[rev-vdW-DF2] BaSn5Te6(0 1 0) [C2/m, monoclinic], d_slab = 20.4 Å: ionisation energy = 4.82 eV
[DFT (PBEsol)] VCu5Al2 [Pmmm, orthorhombic], neutral Al(Cu) (next to 8 Cu), 32-atom supercell, referenced to the pure elements: formation enthalpy = -0.11 eV